Simulation summary

zinc oxide (ZnO), complex formed by a hydrogen interstitial and a silicon dopant on a zinc site, spin state with total moment 1 μB for defect charge +2 and 0 μB for defect charge +1
functional: HSE
remark: one charge is never the lowest (negative U); the pair isn't bound at some charges; such values missed their lab check
reorganization energy in charge state +2, from the optimized geometry of charge state +1: 1.39 eV
Huang–Rhys factor S for relaxation in charge state +2 from the geometry of charge state +1: 33
energy of the effective phonon mode at charge +2, 1D configuration coordinate for the +2/+1 transition: 39 meV
reorganization energy in charge state +1, from the optimized geometry of charge state +2: 1.23 eV
Huang–Rhys factor S for relaxation in charge state +1 from the geometry of charge state +2: 22
energy of the effective phonon mode at charge +1, 1D configuration coordinate for the +2/+1 transition: 55 meV

beta-silicon nitride (space group No. 176), complex formed by a nitrogen vacancy defect and a carbon dopant on a nitrogen site, 3-fold Si-coordinated N site (mean distance 1.73 Å) and 3-fold Si-coordinated N site (mean distance 1.74 Å), total magnetic moment 1 μB for q = -1 and 0 μB for q = -2, metastable configuration for q = -2
functional: r²SCAN
remark: the pair isn't bound at some charges; from an extrapolated curve; such barriers missed their lab check, and real ones can be far lower
classical activation energy for hole capture at charge -2, from the CC diagram: 1.75 eV

diffusion of the interstitial F along the Σ3 (112)[1-10] symmetric tilt grain boundary in CsCl-type IrAl
functional: r²SCAN
remark: not checked against measurements
migration energy barrier in the [1-10] direction: 1.72 eV
migration energy barrier in the [11-1] direction: 2.03 eV
lowest activation energy for migration along the boundary minus that in the bulk: 1.23 eV
migration barrier in the easiest direction minus the bulk's, plus the segregation energy: -0.98 eV

O vacancy near the interface of amorphous SiO2 on one-layer MoS2, interface 1, depth 4.1 Å into a-SiO2, 2 silicon neighbors
functional: HSE06+D3(BJ)
remark: one site in one model
total spin magnetic moment (q = +1): 1 μ_B
R_min(Si-Si) across the vacancy (charge +1): 3.89 Å
Hirshfeld spin moment of the Si atom carrying the most spin, charge state +1: 0.67 μ_B

alpha-aluminum oxide, iron interstitial, spin state with total moment 2 μB for defect charge +4 and 1 μB for defect charge +3
functional: DD-r²SCAN
remark: an unsure charge correction; such values missed their lab check
PL FWHM (0 K, electron capture, initial charge +4): 0.73 eV

sixfold-coordinated site on ScF3(100), reaction Sc(OCH3)* + F* + CH3OH(g) → Sc(OCH3)2* + HF(g) at a top Sc atom (originally bonded to 6 F), cell area 1.62 nm²
functional: r²SCAN+rVV10
remark: not checked against measurements
ΔE_uptake of the ligand: 0.50 eV

adsorbed Ti atom on free-standing monolayer 2H-MoS2 under 2% biaxial compressive strain
functional: r²SCAN+rVV10
remark: such values missed their lab check
trap level E_t − E_v (+1/+2): 0.06 eV
trap depth E_c − E_t (+1/+2): 1.96 eV
CTL (+2/+1) w.r.t. vacuum: -6.04 eV

zinc blende ZnS (space group No. 216), gold dopant on a zinc site, lowest-energy configuration for each charge state
functional: r²SCAN
remark: the spin is unsure; not checked against measurements
relaxation volume (charge state +1, electron reservoir at the VBM): 7.0 Å3
relaxation volume for q = +1, E_F at the CBM: 16.4 Å3
biaxial strain coefficient of the defect formation energy ((001) plane, tensile positive), lowest value over all orientations, charge state +1, Fermi energy at the valence-band edge: -59 meV/%
max. slope of formation energy vs. (001) biaxial tensile strain across orientational variants of the defect, q = +1, E_F = VBM: -12 meV/%
rate of change of the formation energy with uniaxial-stress tensile strain along [110], q = +1, Fermi energy at the valence band edge, lowest value over orientations: -57 meV/%
strain coefficient of the formation energy (tension positive) for uniaxial loading along [110] with free lateral relaxation, most positive over orientations, charge +1, Fermi level at E_V: -3 meV/%

non-crystalline In–Ga–Zn oxide with [In]:[Ga]:[Zn] = 2:1:2, In atom (neighbours O at 2.10, 2.14 and 2.17 Å; nearest metal Ga at 2.96 Å; 1.73 Å from the defect) with the most spin in its sphere at an O vacancy holding one H (charge 0; as H on metal; the missing O was bonded to 2 In and 1 Ga; nearest metals Ga at 1.6 Å, In at 1.7 Å, Ga at 3.3 Å, In at 3.4 Å and Zn at 3.5 Å)
functional: LAK on r²SCAN geometries
remark: not checked against measurements; a learned potential made the glass; it may ionize in a larger cell; the isotropic part lacks core polarization; this form is never the stable one in HSE06
¹¹⁵In isotropic hyperfine coupling constant: 6585 MHz
smallest-magnitude eigenvalue of the In-115 hyperfine matrix: 6483 MHz
intermediate-magnitude principal value of the ¹¹⁵In hyperfine tensor: 6486 MHz
largest-magnitude principal value of the ¹¹⁵In hyperfine tensor: 6788 MHz

(111) face of bare nickel, ordered monolayer of the sulfonic acid C6H6O3S (R-SO3H → RSO3* + ½ H2, R = phenyl), packing density 4.81 molecules/nm², 2 per supercell
functional: optB88-vdW on rev-vdW-DF2 geometries
remark: not checked against measurements
per-molecule reaction energy ΔE_r (from the uncoated surface and gaseous reactant, ΔE_r < 0 favorable): -1.58 eV

near-interfacial H_i defect in the a-HfO2/single-layer WS2 heterostructure, 0.4 Å on the monolayer WS2 side of interface 2, bonded to 1 oxygen at charge +1 but to 1 hafnium at charge -1
functional: TASK
remark: one site in one model; one charge is only metastable; the same calculation in HSE06 missed its lab check
trap energy above the valence band of 1L WS2, +1/0 transition: 4.07 eV
trap energy above the valence band of 1L WS2, +1/-1 transition: 2.76 eV

I-substituted H/4H-SiC(0001) (one H atop each outermost Si, 6.1 H per nm² replaced), reaction H(surface) + 1/2 I2(g) → I(surface) + 1/2 H2(g), cell area 0.98 nm²
functional: r²SCAN+rVV10
remark: this method missed its lab check on metals; on the hexagonally stacked one of this polytype's two terraces
mean energy of reaction for building up this coverage from zero: -0.48 eV

an extra Sc atom in amorphous sp²-bonded BN, mean over cells' lowest sites
functional: r²SCAN+rVV10 on r²SCAN geometries
remark: not checked against measurements; the glass is a bond-switching model; the guest binds to a flaw of the glass in some cells; an electronic state is unsure; charge or spin leaves the guest in some cells; inside a band
trap level E_t − E_v (+1/+2): -0.02 eV

m-zirconium dioxide, cobalt interstitial, at the lowest point of the migration energy curve
functional: GGA-PBEsol
remark: a rival form or path lies close; the supercell may bias an open shell's anisotropy; not checked against measurements
lowest principal value of the force dipole tensor at defect charge q = +3, Fermi level at the top of the valence band (positive when it dilates the crystal): 0.2 eV
middle principal elastic dipole moment at charge +3, Fermi level at VBM (sign convention: positive expands the crystal): 6.6 eV
maximum principal elastic dipole, charge +3, E_F − E_VBM = 0 (positive for expansion): 13.1 eV

gaseous Co(MeCp), name: (methylcyclopentadienyl)cobalt
functional: G0W0@ωB97X-D3(BJ)//ωB97X-D3(BJ)
remark: not checked against measurements
binding energy of occupied level 1, counted from the highest, with levels of like energy grouped: 6.6 eV
binding energy of occupied level 2, counted from the highest, with levels of like energy grouped: 7.1 eV
binding energy of occupied level 3, counted from the highest, with levels of like energy grouped: 7.6 eV
binding energy of occupied level 4, counted from the highest, with levels of like energy grouped: 8.1 eV
binding energy of occupied level 5, counted from the highest, with levels of like energy grouped: 8.2 eV
binding energy of occupied level 6, counted from the highest, with levels of like energy grouped: 8.5 eV

amorphous In-Ga oxide (In:Ga = 1:5), Ga atom (bonded to 5 O at 1.89 to 2.29 Å), defect-free, quenched sample 8
functional: r²SCAN with semicore states
remark: such values missed their lab check; a learned potential made the glass
⁷¹Ga quadrupolar coupling constant C_Q: -15.9 MHz

α-cristobalite SiO2(101) with 4.9 single silanols per nm², gain peak (mostly the O-H stretch of hydrogen-bonded OH bonded to Si) in the infrared difference spectrum (after less before, reacting groups only, field normal to the surface, 20 cm-1 line width) of the step Ta-O-H* + HfCl4 → Ta-O-HfCl3* + HCl (earlier: TaCl5 binds at O-H and loses Cl as HCl, then H2O replaces the grafted group's Cl with OH, releasing HCl (four times)), 1.6 nm² cell
functional: r²SCAN+rVV10
remark: not checked against measurements; the product may have lower forms
IR intensity gained per cell (single-line equivalent at equal height): 200 km/mol

gallium arsenide (GaAs), complex formed by a hydrogen interstitial and a silicon dopant on a gallium site, charge +1, spin 1/2, about C3v symmetry, nucleus: Ga with 4 As at 2.43 to 2.45 Å, 2.43 Å from the atom with the most spin, mean of 3 alike
functional: r²SCAN on HSE06 geometries
remark: this charge is never the stable one; the isotropic part lacks core polarization; in a test radical the isotropic part was over 25% off the all-electron value
isotropic hf interaction constant a of ⁶⁹Ga: -30.6 MHz
b(⁶⁹Ga) (axial hf term, A∥ = a + 2b): -1.83 MHz

SiH4 adsorbed on Si-terminated C54-TiSi2(111) precovered with 3.9 (Cp) per nm², A = 1.82 nm²
functional: RPBE//rev-vdW-DF2
remark: the same calculation in rev-vdW-DF2 missed its lab check on clean surfaces; the layer has a lower arrangement that the search missed
adsorption energy, with more negative values meaning stronger binding: 0.15 eV

m-Hf0.5Zr0.5O2 (111) slab in vacuum (P21/c, 6 cation layers), plane-by-plane Hf–Zr alternation, no passivation, Sr_Hf ×1 and V_O ×1 per 49 Å², dopants in the second cation plane
functional: r²SCAN on r²SCAN+rVV10 geometries
remark: not checked against measurements
E_sol vs. SrO (rock salt, consumed) and HfO2 (monoclinic, released): 0.128 eV per Sr
dopant-induced shift in the vacuum-level step ΔE_vac (dopant side minus far side): -0.33 eV

aqueous conversion of [In(C2H3N3)2(OH)(H2O)3]²⁺ (octahedral, singlet, ligand bound by 2 ring N, protonated at ring N ×2) to [In(C2H3N3)2(OH)(H2O)4]²⁺ (pentagonal bipyramidal, singlet, ligand bound by 2 ring N, protonated at ring N ×2), balanced by liquid water; ligand, in any protonation state: 1,2,4-triazole
functional: r²SCAN-D4/SMD//B3LYP-D4 with no outer waters
remark: not checked against measurements
change in standard Gibbs free energy at 25 °C: 4.6 kJ mol⁻¹

amorphous In-Ga-Zn oxide (In:Ga:Zn = 1:3:2), Ga atom (bonded to 4 O at 1.87 to 1.92 Å), defect-free, quenched sample 8
functional: r²SCAN with semicore states
remark: such values missed their lab check; a learned potential made the glass
⁷¹Ga quadrupolar coupling constant C_Q: 43.7 MHz

amorphous Ga-Zn oxide (Ga:Zn = 1:5), Zn atom (bonded to 4 O at 1.95 to 2.09 Å) (the higher in coupling of 2 such), defect-free, quenched sample 6
functional: LAK on r²SCAN geometries
remark: such values missed their lab check; a learned potential made the glass
nuclear quadrupole coupling constant C_Q of ⁶⁷Zn: 41.3 MHz

ordered Hf0.5Zr0.5O2 (space group No. 7), complex formed by a lanthanum dopant on a hafnium site and a carbon dopant on an oxygen site, ordered alloy, ground-state structure in each charge state
functional: HSE
remark: not checked against measurements
variation in defect formation energy with Fermi level at the top of the valence band, charge state -1, isotropic volume change of -1.5%: 346 meV
variation in defect formation energy with Fermi level at the top of the valence band, charge state -1, isotropic volume change of +1.5%: -328 meV
formation enthalpy change of the defect in charge state -1 with -2% equibiaxial strain in the (001) plane, Fermi energy at the valence-band edge: 397 meV
formation enthalpy change of the defect in charge state -1 with +2% equibiaxial strain in the (001) plane, Fermi energy at the valence-band edge: -362 meV
change in defect formation energy at -1% strain under uniaxial stress along [100], charge state -1, Fermi level at the VBM: 88 meV
change in defect formation energy at +1% strain under uniaxial stress along [100], charge state -1, Fermi level at the VBM: -82 meV

SiH2Cl2 on IrSi(011) (axes b < a < c), Si termination, precovered with 8.9 Cl per nm², A = 1.57 nm²
functional: r²SCAN+rVV10//rev-vdW-DF2
remark: the same calculation in rev-vdW-DF2 missed its lab check on clean surfaces
adsorption energy, with more negative values meaning stronger binding: -0.38 eV

outward diffusion of F at the Si-terminated hexagonal MoSi2(10-11) surface, least strongly bound atom of the F adlayer (9.8 nm⁻², 7 per cell), from its lowest-energy site within 2.15 Å below the surface to its lowest-energy adsorption site, other adatoms remaining on the surface
functional: rev-vdW-DF2
remark: not checked against measurements; a whole plane shifted sideways, so it may depend on the slab's size; the saddle leads to a state with another adatom moved; not the effective barrier, as the route passes a lower minimum that would trap the atom
energy of the saddle point relative to the starting site, without zero-point energy: 0.08 eV

trimolybdenum silicide (Mo3Si) (space group No. 223), vacancy-assisted cobalt migration, substituting for Mo, as a complex with a vacant Mo site
functional: optB86b-vdW on r²SCAN geometries
remark: not checked against measurements; an upper bound; activation energies built on it missed their lab check
3D migration barrier: 1.95 eV
E_saddle,max (solute hops) − E_min (solute–vacancy pair): 1.18 eV

a-Ga-Zn-O (cation ratio Ga:Zn = 1:1), O atom (bonded to 1 Ga and 3 Zn; to 4 Zn without the defect; 3.56 Å from the defect) at an O vacancy (charge +2; the missing O was bonded to 1 Ga and 2 Zn; nearest metals Zn at 1.9 Å, Ga at 2.4 Å, Zn at 2.4 Å, Ga at 2.7 Å and Zn at 2.8 Å)
functional: r²SCAN
remark: such values missed their lab check; a learned potential made the glass
C_Q(¹⁷O): 3.36 MHz
EFG tensor asymmetry: 0.55

(2×1)-O/W(110) with 1/2 ML of O at 3-fold sites, reaction H2O → OH* + H* (dissociative adsorption), surface supercell of 1.13 nm²
functional: r²SCAN+rVV10
zero-point vibrational contribution to the activation energy out of the adsorbed precursor state: -0.12 eV
zero-point energy correction to the transition-state energy relative to the separated reactants: -0.03 eV
ZPE correction to the adsorption energy of the unreacted adsorbed state: 0.09 eV
zero-point energy correction to the reaction energy from the separated reactants to the product: 0.08 eV

indium gallium zinc oxide (ZnInGaO4) (space group No. 160), vanadium dopant on a zinc site, ordered cell, q = +1, 2 unpaired spins, no phonon-electron scattering, n_def = 1e20 cm⁻³, isotropic average
functional: r²SCAN + T-matrix and Boltzmann transport
remark: this method missed its lab check on dopants that give free carriers; the defect's scattering is probably a little low; leaves out scattering by the defect's spin or reorientation; the real, disordered material conducts heat much less well
phononic thermal conductivity k_ph at 200 K: 39.0 W/(m·K)
phononic thermal conductivity k_ph at 400 K: 16.2 W/(m·K)
phononic thermal conductivity k_ph at 600 K: 10.1 W/(m·K)

AlN(0001) with a 3:4 ratio of adsorbed F to top-layer Al, surface Al atom (bonded to 3 N and F; 1.8 Å below the adsorbate-free surface's top heavy atom) beside intact adsorbed H2O, coverage 1.00 × 10¹⁴ cm⁻²
functional: r²SCAN on r²SCAN+rVV10 geometries
remark: the slab has an unscreened polarization field; a bond of the surface opens
ground-state Bader charge of Al: 2.42 e
net Bader charge of the core-ionized aluminum atom, core-hole charge included: 2.67 e

RhF6* + Si* → RhF5* + SiF* on Rh(111) predosed to 9.9 Si per nm², A = 1.01 nm²
functional: RPBE//rev-vdW-DF2
remark: the surface itself rearranges; only an estimate, as no saddle converged
E_TS(covered) − E_TS(clean), both relative to the gas phase: -2.37 eV